MoVS2Se2 in P-6m2 by r2SCAN+D3(BJ) → electronic density of states near the Fermi level (within about 0.2 eV) 0.270 states/eV per atom, spin polarisation near the Fermi level -40.20 %, G_Hill 33.65 GPa, Hill-averaged Young's modulus 82.06 GPa, C11 176.7 GPa, C12 37.40 GPa
TiNbMoAl in P4mm by HSE06 → electronic density of states near the Fermi level (within about 0.2 eV) 0.322 states/eV per atom, Fermi-surface average of vF 3.304 10⁵ m/s